Simulation summary

DFT (PBEsol) gives wurtzite-structure AlN alloyed with La at 25% cation-site occupancy, La atoms filling entire columns along c (unstrained single-domain Al36La12N48 supercell) (remark: not checked against measurements) an e33 of 0.93 C m⁻², an e31 of -0.44 C m⁻², an e15 of -0.55 C m⁻² and an effective thin-film piezoelectric coefficient e31,f of -0.69 C m⁻². rev-vdW-DF2 predicts that the reaction MoHCp(CO)3* + H* → MoH(CO)3* + CpH* on Mo(110) (remark: this method puts whole depositions too far uphill) has an energy of reaction with all species adsorbed separately of 0.47 eV. transition-state theory on r2SCAN+rVV10 gives the reaction Si-CH3 + H2S → Si-SH + CH4 of one molecule with one Si-CH3 bond in amorphous organosilicate dielectric (SiCOH) averaging 0.67 methyl groups per silicon atom (simulated as Si27C18O45H54) (for one 1.84 Å Si–C bond selected for low product energy, attacked Si coordinated by 3 O and 1 C, leaving C by 3 H and 1 Si, at 110°, 111° and 111° to the breaking bond) (remark: not checked against measurements; the glass is a bond-switching model; no tunnelling or back reaction) a log10(A/s⁻¹) at 25 °C (ZPE term included in A) of 11.3, a base-10 logarithm of the unimolecular rate constant in s⁻¹ for reaction of the pre-reactive complex at 400 °C of -10.4, a log10 of the reaction rate per bond in s⁻¹ at 400 °C, in equilibrium with the gas at 1 bar of -14.1, a log10(A/s⁻¹) at 400 °C (ZPE term included in A) of 10.9, a base-10 logarithm of the unimolecular rate constant in s⁻¹ for reaction of the pre-reactive complex at 900 °C of -1.5 and a log10 of the reaction rate per bond in s⁻¹ at 900 °C, in equilibrium with the gas at 1 bar of -5.8. r2SCAN+rVV10 predicts that the band of the antisymmetric N-C stretch of CH3 bonded to N (mixed with the skeletal bend at Hf bonded to five N; 2 modes per cell) at the reacting site after the step N-H* + Hf(NMe2)4 → N-Hf(NMe2)3* + HNMe2 on NH2/H-terminated AlN(10-10) (one NH2 on each surface Al, one H on each surface N) (supercell cross-section 0.9 nm²) (remark: noisy force constants; the product may have lower forms) has an intensity-weighted harmonic frequency ΣI_iω_i/ΣI_i of 1171 cm⁻¹ and an ω_harm (D in place of H) of 1170 cm⁻¹. RPBE//r2SCAN+rVV10 gives the reaction NMe2* + H* → HNMe2 (ligand's removal by adsorbed hydrogen; following HNMe2 → NMe2* + H*) on Ru(0001) clean surface (periodic surface cell, 1.01 nm²) (remark: not checked against measurements) an E_rxn to fully separated products of 0.36 eV, a ΔE_rxn (adsorbed products, before desorption) of -0.05 eV and a desorption energy E_des (gaseous product) of 0.41 eV. r2SCAN+rVV10 + transition-state theory with a kT/h prefactor gives a regular carbon-carbon bond close to the polar-face 4H-SiC/SiO2 interface in model 4 (1.1 Å into the 4H-SiC from interface 1, the Si face, (0001), of 4H-SiC against SiO2, total charge 0, reaction: C-C + H2O → C-OH + H-C) (remark: one path at one site in one model; not checked against measurements) a log10(k_f/s⁻¹) with zero-point energy correction at 125 °C of -29.1, a log10(k_f/s⁻¹) with zero-point energy correction at 400 °C of -11.7, a common logarithm of the zero-point-corrected back-reaction rate in s⁻¹ at 125 °C of -8.1 and a common logarithm of the zero-point-corrected back-reaction rate in s⁻¹ at 400 °C of 0.7. RPBE//r2SCAN+rVV10 gives the reaction Zr* + 4 F* + 2 Hacac(g) → ZrF2(acac)2(g) + 2 HF(g) at the added Zr atom (originally bonded to 6 F) on β-ZrF4(100) slab with one ZrF4 unit added (1.54 nm^2 surface supercell) (remark: r2SCAN+rVV10 missed its lab check on which materials etch) an overall ΔE per removed atom of 0.10 eV. r2SCAN meta-GGA gives an O atom (bonded to 2 Ga and 2 Zn at 1.90 to 2.12 Å) in gallium zinc oxide (amorphous, 2 Ga per 1 Zn) (quenched, defect-free, sample ID 1) (remark: such values missed their lab check; a learned potential made the glass) a C_Q (e²qQ/h) of ¹⁷O of -2.29 MHz and an electric field gradient asymmetry parameter of 0.31. r2SCAN+rVV10 gives antipolar o-Hf0.5Zr0.5O2 (Pbca) with 6.25% of cation sites occupied by Ca and 6.25% by W (zero stress, one Hf14Zr14Ca2W2O64 special quasirandom structure (SQS)) a mean net Bader charge of Ca of 1.58 e, a mean net Bader charge of Hf of 2.73 e, a mean net Bader charge of Zr of 2.69 e, a mean net Bader charge of W of 3.15 e and a mean net Bader charge of O of -1.33 e. r2SCAN-D4//ωB97X-D3(BJ) gives the gas-phase ion-pair formation e⁻ + Al(vinyl)2 → Al(vinyl)⁺ + C2H3⁻ + e⁻ (remark: not checked against measurements) a thermochemical threshold E_th(0 K) of 9.47 eV. HSE06 + Boltzmann transport with a constant relaxation time predicts that La2C2Cl in C2/c (r2SCAN-relaxed structure, b < c < a) (remark: the same calculation in r2SCAN missed its lab check on Hall coefficients for a constant mean free path; the mean Hall coefficient's sign depends on the scattering that is assumed; so anisotropic that a polycrystal's value can lie far from the mean; numerically unsure, as it hardly conducts in one direction) has an orientationally averaged weak-field ordinary Hall coefficient at 295 K of -6.34 ×10⁻¹⁰ m³/C. PBE0-D3(BJ)//ωB97X-D3(BJ) gives vapor-phase CoH(CO)3 splitting into neutral CoH(CO)2 and CO fragments (remark: not checked against measurements; the double hybrid and the other functionals disagree) a bond dissociation energy D_0 of 1.42 eV. ωB97X-D3(BJ) gives gaseous SiFBrI (name: bromofluoroiodosilyl radical) a Hirshfeld spin density on Br of 0.13 and a Hirshfeld spin density on I of 0.18. binary-encounter-Bethe (BEB) theory on Hartree-Fock orbitals with an ωB97M-V threshold predicts that gaseous MgCl(OH) (name: chloro(hydroxo)magnesium) (remark: not checked against measurements) has a total electron-impact ionization cross section Q_ion(12 eV) of 0.204 Å², a total electron-impact ionization cross section Q_ion(15 eV) of 1.38 Å², a total electron-impact ionization cross section Q_ion(20 eV) of 3.30 Å², a total electron-impact ionization cross section Q_ion(30 eV) of 5.66 Å², a total electron-impact ionization cross section Q_ion(50 eV) of 7.45 Å² and a total electron-impact ionization cross section Q_ion(70 eV) of 7.75 Å². HSE06 on r2SCAN geometries predicts that an O atom (bonded to 3 Ga; 3.35 Å from the defect) at interstitial H (charge -1; as a hydroxyl; nearest metals Ga at 2.4 Å, Ga at 2.7 Å, Ga at 2.8 Å, Ga at 2.9 Å and Ga at 3.1 Å) in amorphous Ga2O3 (a-Ga2O3) (remark: such values missed their lab check; a learned potential made the glass; metals trap two of the electrons, and in HSE06 such forms are almost never as stable as charge +1) has a C_Q (e²qQ/h) of ¹⁷O of 6.22 MHz. r2SCAN meta-GGA predicts that a pair of C atoms occupying interstitial sites in Ir in Fm-3m (4.11 Å pair in a 108-site cell, 6 Ir in the first shell of each C, 1 host atom common to both) has a relaxation volume difference ΔΩ_rel (pair minus sum of isolated defects) of 0.6 Å^3, a max. displacement of a matrix atom of 0.16 Å, a QTAIM atomic charge q(C) of -0.62 e and a nearest C–Ir separation of 1.96 Å.